Simulation summary

Within r²SCAN, an In atom (bonded to 4 O; to 5 O without the defect; 2.65 Å from the defect) at an O vacancy (charge +2; the missing O was bonded to 2 In and 1 Ga; nearest metals In at 2.6 Å, In at 2.6 Å, Zn at 2.8 Å, In at 2.9 Å and Ga at 3.1 Å) in melt-quenched amorphous InGaZnO4 (quench rate 270 K/ps) (remark: such values missed their lab check, which had only other elements; a learned potential made the glass) is found to have a quadrupole coupling C_Q of ¹¹⁵In of 535 MHz and a field-gradient asymmetry η of 0.04.